Formula  Space group  System  Method  Remark  Principal ⁹¹Zr hyperfine value (smallest in size) [MHz]  Principal ⁹¹Zr hyperfine value (middle in size) [MHz]  Principal ⁹¹Zr hyperfine value (largest in size) [MHz]
ordered Hf0.5Zr0.5O2  Pc  Y-for-Zr substitution paired with the H interstitial, polar orthorhombic phase, Hf and Zr in alternate (001) planes, charge -1, spin 1/2, about C1 symmetry, nucleus: Zr with 7 O at 2.05 to 2.25 Å, 3.53 Å from the atom with the most spin  HSE06  hardly checked against measurements for such a metal; this charge is never the stable one; much of the isotropic part may be the PAW potential's error; the isotropic part is numerically unsure by about 3 MHz; the orbital term is left out, and may be large; the isotropic part lacks core polarization  -9.50  -11.6  -13.4
monoclinic ZrO2  -  Ga-for-Zr substitution paired with a Ta-for-Zr substitution, charge +1, spin 1/2, about C1 symmetry, nucleus: Zr with 7 O at 2.04 to 2.30 Å, 2.3 Å from the atom with the most spin  HSE06  a lower, rearranged state exists; the isotropic part is numerically unsure by about 3 MHz; the isotropic part lacks core polarization  8.38  8.91  10.4